Mo thermal ALD on Mo(110) with MoF₅ as the precursor and HCHO as the co-reactant, doses: 10 Pa for 2 s then 100 Pa for 10 s, with 5 s purges by a mean-field microkinetic model on r2SCAN+rVV10//rev-vdW-DF2 (worse than guessing on published processes) (remark: this model missed its lab check; saturation is unsure, as dense layers rebuild the surface; no growth of Mo, with solid C favoured; that may be false, as this functional puts deposition too far uphill) → net growth per cycle (GPC) of Mo at 100 °C 0.00 atoms/nm², net growth per cycle (GPC) of Mo at 300 °C 0.00 atoms/nm², net growth per cycle (GPC) of Mo at 400 °C 0.00 atoms/nm²
hydroxylated hexagonal La₂O₃(0001) at a coverage of 10.0 OH per nm², reaction O-H* + O-Hf(NEtMe)3* → (O)2Hf(NEtMe)2* + HNEtMe (later ligand exchange; following O-H* + Hf(NEtMe)4 → O-Hf(NEtMe)3* + HNEtMe; the grafted Hf is bonded to one O and one OH of the surface), 1.20 nm² slab cell by r2SCAN+rVV10 (remark: not checked against measurements) → reaction energy including product desorption 0.33 eV, best-site reaction energy, products separated 0.26 eV, reaction energy with products still adsorbed -0.53 eV, desorption energy E_des (gaseous product) 0.86 eV
diamond-cubic Ge (Fd-3m) with 3.12% of its atoms replaced by Sb (1.4×10²¹ cm⁻³), non-SOC calculation, ordered array of neutral impurities, host at its undoped r2SCAN lattice constants, conduction band edge defined at L by HSE06 on r2SCAN geometries (remark: this method missed its lab check; the band edge that is followed isn't the host's outermost in this method) → computed band gap change of the undoped host at the same electron concentration in a jellium background -0.025 eV
stack of 3 WS₂ monolayers arranged AbA, BcB, CaC from bottom to top, registry given bottom first, anions in caps, applied Ez = D/ε0 with z pointing up, frozen ions, vacuum potential offset is upper side minus lower side, applied ramp subtracted by LDA (remark: not checked against measurements) → potential step under an external out-of-plane electric field of -2 V/nm -3264.1 mV, potential step under an external out-of-plane electric field of -1 V/nm -1711.5 mV, potential step under an external out-of-plane electric field of -0.4 V/nm -780.1 mV, potential step under an external out-of-plane electric field of 0 V/nm -159.1 mV, potential step under an external out-of-plane electric field of 0.4 V/nm 461.9 mV, potential step under an external out-of-plane electric field of 1 V/nm 1393.3 mV
clean Ru(0001), C atom (bonded to 3 C and Ru; one of 3 alike) of intact adsorbed (2,4-dimethylpentadienyl)(ethylcyclopentadienyl)ruthenium, adsorbed at a surface density of 0.99 × 10¹⁴ per cm² by r2SCAN ΔSCF on r2SCAN+rVV10 geometries (remark: its lab check passed, but had no case like this; partly dissociated, with a bond stretched by over 18%) → C 1s core-level binding energy (CLBE, Fermi-level reference, aligned to one measured peak) 284.80 eV
a-In–Ga–Zn–O with cation ratio In:Ga:Zn = 5:1:6, Zn atom (neighbours O at 1.92, 1.97 and 1.98 Å; nearest metal Zn at 2.87 Å; 1.93 Å from the defect) at an O vacancy (charge +1; the missing O was bonded to 1 In and 2 Zn; nearest metals Zn at 1.9 Å, Zn at 1.9 Å, In at 2.3 Å, Zn at 2.8 Å and Zn at 3.1 Å) by r2SCAN (remark: a learned potential made the glass; it may ionize in a larger cell; this form is never the stable one in HSE06) → Ns↑ − Ns↓ in the atom's PAW sphere 0.036 electrons, atomic p spin population (PAW sphere) 0.036 electrons, local d spin magnetization in the PAW sphere 0.008 electrons
surface reaction Ta(NH)Br* → TaBr* + NH* on the N termination of ε-phase TaN(101̄1) by optB88-vdW//rev-vdW-DF2 (remark: this method puts whole depositions too far uphill) → ΔE_rxn (species adsorbed separately) 0.31 eV
Pt [Fm-3m], Sn on Pt's site at the coherent twin boundary on (111) by PBEsol on r2SCAN geometries (remark: not checked against measurements) → ΔE_seg (site adjacent to the fault plane, nearest position, negative = segregation favored) -0.061 eV, E_seg at the most stable site near the fault, negative for binding -0.067 eV
zinc blende SiGe [F4̄3m, cubic], migration of the vanadium interstitial, an ordered alloy, path: the lowest for long-range travel, charge +2 by r2SCAN (remark: not checked against measurements) → lowest principal value of the elastic dipole difference, saddle point minus orientation-averaged ground state (positive = expansive) 2.3 eV, intermediate principal value of the saddle-point elastic dipole tensor relative to the orientation-averaged ground state (positive = expansive) 5.5 eV, largest eigenvalue of ΔPij = Pij(saddle) − ⟨Pij(ground state)⟩ averaged over orientations (positive for lattice expansion) 6.0 eV
reaction Co(acac)2(g) + 2 SiH3N(CH3)2(g) → CoSi2(s) + 2 CH3NCH2(g) + 3 C2H2(g) + 4 CO(g) + 8 H2(g), acac: acetylacetonate by ωB97M(2) with measured sublimation enthalpies and rev-vdW-DF2's formation energy of the solid (remark: the same calculation in ωB97M-V missed its lab check) → ΔHr at 298 K 11.81 eV
hexagonal CaRh₃B₂ (calcium rhodium boride) [P6/mmm, hexagonal], cell and coordinates from the r²SCAN meta-GGA by r2SCAN → areal ballistic conductance for transport normal to the (0001) plane 0.401 ×10¹⁵ S/m², areal ballistic conductance for transport normal to the (101̄0) plane 0.279 ×10¹⁵ S/m², areal ballistic conductance for transport normal to the (112̄0) plane 0.291 ×10¹⁵ S/m², areal ballistic conductance for transport normal to the (101̄1) plane 0.374 ×10¹⁵ S/m²
otherwise H-covered Si(110), reaction SiH2Cl2(g) → SiH2Cl* + Cl* (dissociative adsorption) at two top atoms that surface each other across a trough (bare Si and bare Si), 1.25 nm² cell by r2SCAN+rVV10 → Si-Si internuclear distance across the new bond in the optimized product structure 2.37 Å, interatomic distance of the newly created Cl-Si bond in the reaction product 2.10 Å
the gas-phase dissociative ionization e⁻ + RuF2(NH2) → RuF(NH2) + F⁺ + 2 e⁻ by CCSD(T)//ωB97X-D3(BJ) (remark: not checked against measurements; a ground state's spin is unsure) → thermodynamic threshold energy at 0 K 21.22 eV
CH₃NCCH₂(ads) on NiAl(110) with Al/Ni termination by rev-vdW-DF2 → nearest surface Al distance from adsorbate C 2.22 Å, nearest surface Ni distance from adsorbate C 1.93 Å, nearest surface Al distance from adsorbate N 1.94 Å, nearest surface Ni distance from adsorbate N 2.11 Å, longest C–H bond in the adsorbed species 1.10 Å, d_C–C of the adsorbed species 1.41 Å
the intermediate in the aqueous oxidation of the Ge-Si bond of GeF3-SiH3 (a cluster model of SiGe) by HO2⁻, 3 further explicit waters, etchant at 1 mol/L, multistep oxidation; at this point: with the bond broken and nothing in its place by ωB97M-V/SMD//B3LYP-D4 → intrinsic atomic orbital partial charge on the central germanium atom 0.99 e, net atomic charge of the leaving Si from IAO population analysis 1.02 e
gas-phase dissociation ZnEt(OH) → Zn(OH) + C2H5 by B2GP-PLYP-D3(BJ)//ωB97X-D3(BJ) (remark: not checked against measurements) → bond dissociation energy at 0 K 2.92 eV